Calculations on a free-standing (100) film of 6 cation layers cut from antipolar orthorhombic (Pbca) HfO2 (indexed on a 10.0 × 5.2 × 5.0 Å cell, with 1 × (O replaced by 2 F) on each face per 26 Å² cell) with LDA on r2SCAN+rVV10 geometries (remark: not checked against measurements; the bare film is only metastable) yield a reaction energy relative to the bare film per O replaced by 2 F, consuming HF and releasing H2O (negative if favorable) of -2.658 eV.
Calculations on a free-standing (011) slab of polar orthorhombic (Pca21) Hf0.5Zr0.5O2 with 8 cation layers (polar axis c, Hf and Zr in alternate planes, with 3 NH3 taken up on each face per 37 Å² cell) with one-shot HSE06 on r2SCAN+rVV10 orbitals and geometries (remark: not checked against measurements; includes the effect of the field from its faces' net charge; the bare film is only metastable; it may have no barrier to the lower form; only metastable) yield a reaction energy per NH3 taken up by the bare film (negative if exothermic) of -0.838 eV.
With PBEsol on r2SCAN+rVV10 geometries, we obtain for an unsupported 6-cation-layer ZrO2 (110) slab cleaved from the tetragonal P42/nmc phase (indexed on a 3.6 × 3.6 × 5.2 Å cell, with 2 × (O replaced by NH) on each face per 26 Å² cell) (remark: not checked against measurements; the bare film is only metastable; it may have no barrier to the lower form; only metastable) a reaction energy relative to the bare film per O replaced by NH, with NH3 consumed and H2O released (negative if favorable) of 0.800 eV.